Computed values

crystal, space group, system, method, remark, result, lab value
WPdNi6, P4/mmm, "Pt substituting for Pd, 1 in 4", r2SCAN, -, electronic density of states near the Fermi level (within about 0.4 eV) 0.968 states/eV per atom, -
SnGePbSi₅, No. 8, -, rev-vdW-DF2, -, electronic density of states near the Fermi level (within about 0.4 eV) 0.071 states/eV per atom, -
bcc Fe, -, "substitutional Mn atom, 1/32 substitution", PBEsol, -, electronic density of states near the Fermi level (within about 0.4 eV) 0.960 states/eV per atom; spin polarisation near the Fermi level 36.38 %; total magnetic moment per cell 66.29 μ_B; largest local magnetic moment (spin contribution) 2.252 μ_B, -
CuAu-type IrNb, -, "substitutional Pd impurity at the Nb site, 1/16 substitution", HSE06, -, electronic density of states near the Fermi level (within about 0.4 eV) 0.542 states/eV per atom, -
purple plague (Al₂Au), -, "substitutional Ag impurity at the Al site, 1/32 substitution", SG4, doubtful, electronic density of states near the Fermi level (within about 0.4 eV) 0.339 states/eV per atom, -
ordered Sn₀.₅Ge₀.₄₃₇₅Si₀.₀₆₂₅, No. 156, -, vdW-DF3-opt2, doubtful, electronic density of states near the Fermi level (within about 0.4 eV) 0.162 states/eV per atom, -
manganese iron boride MnFe₃B₄, No. 25, -, HSE06, -, electronic density of states near the Fermi level (within about 0.4 eV) 0.234 states/eV per atom; spin polarisation near the Fermi level -24.78 %; largest local magnetic moment (spin contribution) 2.956 μ_B, -
Ca2Au8Sn, P-1, -, r2SCAN, -, electronic density of states near the Fermi level (within about 0.4 eV) 0.319 states/eV per atom, -
6H-BaFeO3, P63/mmc, -, r2SCAN+rVV10, -, electronic density of states near the Fermi level (within about 0.4 eV) 0.233 states/eV per atom; spin polarisation near the Fermi level -90.65 %; largest local magnetic moment (spin contribution) 3.766 μ_B, -
Ti₂Hf₃C₂N₃, No. 44, "neutral vacancy on the Hf sublattice (site 3 of 3), simulation box of 50 atoms", optB88-vdW, -, electronic density of states near the Fermi level (within about 0.4 eV) 0.243 states/eV per atom, -
intermetallic CaMg₆Cu₆, No. 12, -, HSE06, -, electronic density of states near the Fermi level (within about 0.4 eV) 0.335 states/eV per atom, -
Sc₃SeS₂, No. 71, "neutral vacancy on the Se sublattice, simulation box of 30 atoms", r2SCAN, -, electronic density of states near the Fermi level (within about 0.4 eV) 0.565 states/eV per atom, -
intermetallic Pd₂In₃, No. 164, "substitutional Cd impurity at the In site (6-fold site), 1/18 substitution", HSE06, -, electronic density of states near the Fermi level (within about 0.4 eV) 0.241 states/eV per atom, -
Heusler MnCo2Si, Fm-3m, -, optB86b-vdW, -, electronic density of states near the Fermi level (within about 0.4 eV) 0.388 states/eV per atom; spin polarisation near the Fermi level 61.67 %; largest local magnetic moment (spin contribution) 2.942 μ_B, "ordered moment 3.6 μB (L21, for Mn)"
nickel aluminum germanide Ni₅Al₂Ge, No. 12, -, HISS, -, electronic density of states near the Fermi level (within about 0.4 eV) 0.349 states/eV per atom, -
Co3Ni4Al7, P4mm, "Fe substituting for Al (site 1 of 7), 14.3% Fe", LAK, "doubtful: the cells may be in different spin or electronic states, so their differences needn't come from the stated change", electronic density of states near the Fermi level (within about 0.4 eV) 0.507 states/eV per atom; total magnetic moment per cell 6.369 μ_B, -
ordered ScTe₀.₂₅Se₀.₇₅, No. 47, -, HSE06, -, electronic density of states near the Fermi level (within about 0.4 eV) 0.509 states/eV per atom, -
MoPAs, No. 12, "neutral antisite Mo on the As sublattice, simulation box of 36 atoms", LDA, -, electronic density of states near the Fermi level (within about 0.4 eV) 0.417 states/eV per atom, -
intermetallic Pt₂Al, No. 62, "substitutional Pd impurity at the Pt site (site 2 of 2), doped with 12.5% palladium", WC, -, electronic density of states near the Fermi level (within about 0.4 eV) 0.360 states/eV per atom, -
Pd3Cu4, R-3, "Ag substituting for Cu (next to 8 Cu), 1 in 16", rSCAN, doubtful, electronic density of states near the Fermi level (within about 0.4 eV) 0.447 states/eV per atom, -
intermetallic Au₆CuInSn₈, No. 164, "neutral Cu interstitial, simulation box of 48 atoms", r2SCAN, -, electronic density of states near the Fermi level (within about 0.4 eV) 0.344 states/eV per atom, -
ordered Hf₀.₅Zr₀.₅As₀.₅P₀.₅, No. 160, "neutral interstitial N, simulation box of 28 atoms", HSE06, -, electronic density of states near the Fermi level (within about 0.4 eV) 0.157 states/eV per atom, -
barium nickel tin antimonide BaNi₂SnSb, No. 129, -, PBEsol, -, electronic density of states near the Fermi level (within about 0.4 eV) 0.691 states/eV per atom, -
intermetallic Co₄Ni₃, No. 176, "neutral antisite Ni on the Co sublattice (next to 7 Co and 5 Ni), simulation box of 28 atoms", HSE06, "doubtful: the cells may be in different spin or electronic states, so their differences needn't come from the stated change", electronic density of states near the Fermi level (within about 0.4 eV) 0.224 states/eV per atom; spin polarisation near the Fermi level -3.74 %; total magnetic moment per cell 40.92 μ_B; largest local magnetic moment (spin contribution) 2.163 μ_B, -
blue gold (In₂Au), -, -, v2-sregTM, -, electronic density of states near the Fermi level (within about 0.4 eV) 0.322 states/eV per atom, -
tantalum tungsten carbide Ta₇WC₄, No. 6, "substitutional Mo impurity at the Ta site (site 5 of 7), 1/14 substitution", HSE06, -, electronic density of states near the Fermi level (within about 0.4 eV) 0.282 states/eV per atom, -
BaAu8Cu4, C2/m, "neutral Au vacancy (14-fold site), 26-atom cell", HSE06, -, electronic density of states near the Fermi level (within about 0.4 eV) 0.206 states/eV per atom, -
rhombohedral perovskite CuLaO₃, -, "substitutional Mo impurity at the Cu site, 1/8 substitution", r2SCAN+SOC, -, electronic density of states near the Fermi level (within about 0.4 eV) 0.243 states/eV per atom, -
AgMg₂GeTe₄, No. 121, "neutral vacancy on the Ge sublattice, simulation box of 32 atoms", LDA, -, electronic density of states near the Fermi level (within about 0.4 eV) 0.201 states/eV per atom, -
titanium boride Ti₂B₃, No. 15, -, HSE12, -, electronic density of states near the Fermi level (within about 0.4 eV) 0.193 states/eV per atom, -
rhombohedral B₁₃C₂, -, "substitutional Br impurity at the B site (next to 2 C), 1/26 substitution", r2SCAN, -, electronic density of states near the Fermi level (within about 0.4 eV) 0.169 states/eV per atom, -
MoTaSe₃Te, No. 25, "neutral vacancy on the Te sublattice, simulation box of 24 atoms", optB88-vdW, "doubtful: the cells may differ in a second way, such as a distortion that only some of them made, so their differences needn't come from the stated change", electronic density of states near the Fermi level (within about 0.4 eV) 0.515 states/eV per atom, -